Computed values

- 4H-SiC (P63mc), Ti on Si's site next to interstitial C, 4H polytype, charge -2, Cs symmetry, local vibrational mode: the 2nd highest of 2, mainly a stretch of Si-C: PBEsol at r²SCAN's lattice mode frequency (harmonic) 1016 cm⁻¹
- gas-phase dissociative electron attachment e⁻ + AlMe(SiMe3) → Al(SiMe3) + CH3⁻: r²SCAN-D4//ωB97X-D3(BJ) (remark: not checked against measurements) thermochemical threshold at 0 K 2.49 eV